Computed values

r²SCAN gives In₂AlP₂Sb in I4̄m2 (remark: without LO-TO splitting) a highest-frequency Γ mode without LO–TO splitting of 379 cm-1.

GGA-PBE predicts that ordered In₀.₅Al₀.₅As₀.₂₅Sb₀.₇₅ in R3m has a theoretical E_gap of 0.0 eV.